Simulation summary

DFT-PBE gives the neutral In self-interstitial in CuPt-type In0.5Ga0.5As (28-atom cell, from the pure elements) (remark: doubtful: it includes the strain energy of another functional's geometry) an E_f of 3.3 eV.